Simulation summary

Calculations on AcLaTl₂Se₄ in P2/m, #10 with HSE yield an avg. distance from Se to its 6 NNs of 3.236 Å.
With r²SCAN, we obtain for Ba₈Te₂SeSI₄ in Immm, #71 an avg. distance from Se to its 6 NNs of 3.341 Å.
Calculations on Sc₃AsSe in P2₁/m, #11 with r²SCAN yield an avg. distance from Se to its 6 NNs of 2.700 Å.
With r²SCAN+rVV10, we obtain for Cd₂Sn₄SeS₅ in Amm2, #38 an avg. distance from Se to its 6 NNs of 2.909 Å.